DFT results

AcOCl (space group P4/nmm), neutral point defect V(Ac), supercell of 24 atoms by r²SCAN-L -> net spin magnetisation per cell 3 Bohr magnetons, largest on-site spin moment 0.500 Bohr magnetons
Mn₅Fe₂Ni₃ intermetallic (space group P4/mmm), (1 1 0) surface plane, d_slab = 6.0 Å by DFT (r2SCAN) -> average DOS within approximately ±0.2 eV of the Fermi level 0.640 states/eV per atom, degree of spin polarisation around EF -39.69 %, largest on-site spin moment 3.942 Bohr magnetons